| Crystal | Space group | Theory | Formation energy [eV per atom] |
|---|---|---|---|
| TiLaSiO4N | Cc | r²SCAN+rVV10 | -2.98 |
| LiCuAs3P | P21 | r²SCAN+rVV10 | -0.20 |
| VFe5AlSi3 | R3m | r²SCAN | -0.34 |
| GaTl2Ge2Si2BO12 | C2/c | r²SCAN | -2.17 |